Zr$_3$Cu$_4$Si$_6$ (I4/mmm, #139), r2SCAN-relaxed structure | r²SCAN + Boltzmann transport with a constant relaxation time (remark: this method missed its lab check on Hall coefficients for a constant mean free path; so anisotropic that a polycrystal's value can lie far from the mean) | weak-field ordinary Hall coefficient at 295 K with the magnetic field along the a axis: 6.22 ×10⁻¹⁰ m³/C | low-field ordinary Hall coefficient R$_H$ at 295 K for B ∥ c: 1.99 ×10⁻¹⁰ m³/C | orientationally averaged weak-field ordinary Hall coefficient at 295 K: 4.81 ×10⁻¹⁰ m³/C